At the phonons alone in PBEsol, at 300 K level, Hf2NiGa3 in R-3m shows an electron mean free path at 300 K of 4.9 nm.
At the phonons alone in r2SCAN, at 300 K level, orthorhombic RuB2 shows an electron mean free path at 300 K of 8.9 nm and a r2SCAN electron-phonon resistivity at 300 K, SOC-corrected where applicable of 28.38 μΩ-cm.
At the phonons alone in PBEsol, at 300 K level, DyNi2B2 in C2/c shows an electron mean free path at 300 K of 4.1 nm.